Computed values

Compound; Space group; System; Theory; Remark; Result
LaSCl (lanthanum sulfide chloride); R-3m, #166; -; HSE06; -; "calculated smallest direct gap 4.16 eV; calculated band gap with SOC 4.16 eV"
SrIr2P2; P3221; -; r2SCAN; -; "modulus of rigidity (G) 59 GPa; Young's modulus E 155 GPa"
HgZnGa3As3Se2; Cm, #8; -; DD-r²SCANH with spin-orbit coupling; -; bandgap difference (lowest direct − fundamental, DD-r2SCANH) 0.00 eV
KBaGd2ONI4; C2/m, #12; -; r²SCAN+rVV10; -; "ρ 5.29 g cm⁻³; formation energy with respect to competing phases 94 meV atom⁻¹; atomisation energy per atom 4.65 eV/atom"
CoIrAl2; Fm-3m; -; r2SCAN; -; "largest atomic magnetic moment 0.93 μ_B; magnetization 0.00 T; abs(P(E_F)) 0.00 %; E(lowest non-FM order) − E(FM) -64 meV per magnetic atom"
MgIn2Te4 (magnesium indium telluride); P-42c, #112; -; r²SCAN+rVV10; -; "modulus of rigidity (G) 14 GPa; Young's modulus E 36 GPa"
LaPbGe(150) slab; Cmcm, #63; -; r2SCAN; -; E_vac − E_F 3.5 eV
ScHfN2; P63/mmc; neutral N vacancy; r2SCAN; -; net magnetic moment of the vacancy supercell relative to the pristine supercell -1.69 μ_B
Ti6InGa; Pm-3; (201) surface; PBEsol; -; E_vac − E_F 4.1 eV
ScHfCuAl3; R3m, #160; -; r²SCAN, from the Fermi surface; -; ⟨ω_p⟩ 4.15 eV
Ca3InTe4; Pm-3m, #221; -; r2SCAN; -; magnetic moment 0.0 μB/atom
Li10ZnGeSi4Te4Se12; C2; -; the study of doping limits (r²SCAN+rVV10, against HSE06's band edges); -; "p-type doping limit above the VBM 1.02 eV; n-type pinning energy below the CBM 0.95 eV; lower of the n-type and p-type doping limits 0.95 eV"
ZrMoCo2Si2; Pmn21, #31; -; RPBE; −1.81 eV and −1.50 eV on other faces; N adsorption energy (RPBE) -1.14 eV
Mg2Ti3O8; P4332, #212; -; HSEsol; -; ΔE_f -3.2 eV/atom
CuPd(HCO3)(NO3)3; P21; (100) surface; r²SCAN+U+rVV10; -; surface formation energy 0.1 J/m²
calcium ferrite-type CaAl2O4(001) slab; Pnma, #62; -; r²SCAN+rVV10; about 2.4 eV less on a face of like energy; "depth of the valence band maximum below the vacuum level in semilocal DFT 6.92 eV; electron affinity E_ea calculated with a semilocal XC functional 1.46 eV"